DFT results

Within r2SCAN, solute Li atoms in Ni2Si (dinickel silicide) (space group #62) (Δμ_i ≤ 0 and vacancy E_f ≥ 0 as the only bounds on the rich limits, no limits from other compounds) (remark: this method missed its lab check) is found to have an equilibrium E_a for Ni-vacancy-assisted diffusion from the ground-state site, Ni-rich of 3.42 eV and a Si-rich equilibrium activation enthalpy of diffusion via V_Ni, with its most stable site as the zero of energy of 1.65 eV.